formula	symmetry	system	method	remark	result
CoFePdRh	Pmmm, No. 47	-	LAK	-	density of states within about 0.2 eV of the Fermi level 0.552 states/eV per atom; mean Fermi velocity 5.095 10⁵ m/s; spin polarisation near the Fermi level -46.52 %; largest spin moment on one atom 3.295 μB
MoTe₄Zr	P6̄m2, No. 187	-	DFT-PBEsol	-	density of states within about 0.2 eV of the Fermi level 0.351 states/eV per atom
Ti3Al5	Pmmm	-1% uniaxial strain along [100]	DFT-PBE	-	density of states within about 0.2 eV of the Fermi level 0.574 states/eV per atom
C₂NbW	Pmm2, No. 25	on the lattice of WVC2	PW91	-	density of states within about 0.2 eV of the Fermi level 0.528 states/eV per atom; mean Fermi velocity 4.170 10⁵ m/s
CoMnPd₃Pt₃	P4̄m2, No. 115	-3.6% uniaxial strain along [001]	RPBE	-	density of states within about 0.2 eV of the Fermi level 1.123 states/eV per atom; spin polarisation near the Fermi level -27.40 %; largest spin moment on one atom 3.772 μB
Pt2CuAl	P4/mmm	+2.4% uniaxial strain along [001]	DFT-PBE	-	density of states within about 0.2 eV of the Fermi level 0.209 states/eV per atom
NbO₆Pb₂Zr	P4/mmm, No. 123	started as Pmmm	DFT-PBEsol	-	density of states within about 0.2 eV of the Fermi level 0.357 states/eV per atom; energy relative to the P4/mmm structure 0.00 meV/atom
HfN₄VZr₂	Pmm2, No. 25	-	DFT (LDA)	-	density of states within about 0.2 eV of the Fermi level 0.501 states/eV per atom; spin polarisation near the Fermi level 20.15 %; largest spin moment on one atom 0.766 μB
GaGe₂SbTe₅	P3m1, No. 156	-	optB86b-vdW	-	density of states within about 0.2 eV of the Fermi level 0.341 states/eV per atom
N₂Se₂VW	P4/mmm, No. 123	+3% biaxial strain in the (001) plane	r2SCAN+rVV10	doubtful: the average over energy may be far from the value at the Fermi level itself, and can even change the other way	density of states within about 0.2 eV of the Fermi level 0.408 states/eV per atom; spin polarisation near the Fermi level 7.62 %
Hf3CrN4	Pm-3m	-	DFT-r2SCAN	-	density of states within about 0.2 eV of the Fermi level 0.268 states/eV per atom; spin polarisation near the Fermi level 11.47 %; largest spin moment on one atom 3.313 μB
S₃SeTaW	-	2D sheet, -1% uniaxial strain in its plane, at right angles to a shortest lattice vector	RPBE	-	density of states within about 0.2 eV of the Fermi level 0.492 states/eV per atom
MoN₂W	Pmm2, No. 25	+1.5% uniaxial strain along [100]	DFT-r2SCAN	-	density of states within about 0.2 eV of the Fermi level 0.518 states/eV per atom; mean Fermi velocity 5.534 10⁵ m/s; energy relative to the unstrained cell 3.624 meV/atom; uniaxial stress, positive in tension 7.725 GPa
VAsBr	-	sheet	DFT (LDA)	-	density of states within about 0.2 eV of the Fermi level 0.971 states/eV per atom; spin polarisation near the Fermi level 89.98 %; largest spin moment on one atom 0.864 μB
CuPb₂S₃	P6̄, No. 174	-	DFT-PBE	-	density of states within about 0.2 eV of the Fermi level 0.766 states/eV per atom
fluorite-type Al₂Cu	Fm3̄m, No. 225	started as Fm-3m	SCAN	-	density of states within about 0.2 eV of the Fermi level 0.269 states/eV per atom; mean Fermi velocity 11.86 10⁵ m/s